According to r2SCAN+rVV10, In2Te3 (Cc) has a formation enthalpy of -0.4 eV atom⁻¹. In experiments on In2Te3 (F-43m), the formation enthalpy is -191.7 kJ/mol.
According to r2SCAN+rVV10, Ti4SnC3 (P63/mmc) has a crystallographic density D<sub>x</sub> of 5.80 g cm⁻³, a decomposition energy ΔE<sub>d</sub> (compound minus competing phases) of 1 meV atom⁻¹, an atomization energy per atom of 6.73 eV atom⁻¹ and a DOS at the Fermi level of 0.32 per eV per atom.
At the r2SCAN level, the (100) ZrNi<sub>4</sub>In surface (F-43m) shows a vacuum work function of 3.8 eV.
At the r2SCAN+rVV10 level, Gd<sub>2</sub>WO<sub>6</sub> (P2<sub>1</sub>2<sub>1</sub>2<sub>1</sub>) (remark: the magnetic order is undecided) shows a magnetic moment per atom of 0.0 μB/atom.
At the PBEsol level, TiGa2 (I41/amd) shows a formation enthalpy of -0.5 eV atom⁻¹.
According to r2SCAN, the (001) Gd<sub>2</sub>Hg surface (I4/mmm) has an E<sub>surf</sub> of 1.0 J/m2.
At the r2SCAN level, LiCrTiO4 (Imma) shows a bulk modulus K of 140 GPa.
According to r2SCANh, Cu<sub>16</sub>Zn<sub>7</sub>SnSi<sub>8</sub>S<sub>32</sub> (Cm) has a magnetic moment per atom of 0.0 μB/atom.
At the r2SCAN level, HgGa<sub>4</sub>Sb<sub>4</sub>Te (R3m) shows an elastic shear modulus of 29 GPa and a modulus of elasticity of 73 GPa.
According to r2SCAN, a dilute Os solute in Mo (Im-3m) has a heat of solution of osmium on the molybdenum sublattice of 0.55 eV, a solution energy of Os on the Mo site at saturation of 0.61 eV and a relaxation volume of Os on the Mo site of -1.5 Å3.
At the the study of doping limits (r2SCAN+rVV10, against HSE06's band edges) level, ErSeBr (Pmmn) shows a depth of the n-type pinning level below the bottom of the conduction band of -0.46 eV and a p-type doping limit above the VBM of 0.58 eV.
At the r2SCAN level, DyTcFe (Imma) shows a cell volume per atom of 17 Å³/atom.
At the a search for surface states (r2SCAN) level, HoTaO4 (P2/c) (remark: 4f levels left out) shows a calculated band gap narrowing due to unoccupied surface states of 0.00 eV, a calculated in-gap extent of occupied surface states above the bulk VBM of 0.02 eV and a calculated energy range of the band gap covered by surface states of 0.02 eV.
According to RPBE, the (11-21) zeta′-Ag<sub>2</sub>Ga surface (remark: relaxed again to a volume 10% larger than its try's) has an adsorption energy of atomic hydrogen at the GGA-RPBE level of 0.42 eV, a RPBE E<sub>ad</sub>(OH) of 0.15 eV and an E<sub>ads</sub>(H) − E<sub>ads</sub>(OH) (RPBE) of 0.27 eV.
At the r2SCAN level, Sc<sub>17</sub>SnB<sub>36</sub> (R-3m) shows a cell volume per atom of 10 Å³/atom.
At the r2SCAN+rVV10 level, Ga4As3N (P-43m) shows an elastic shear modulus of 52 GPa and a modulus of elasticity of 131 GPa.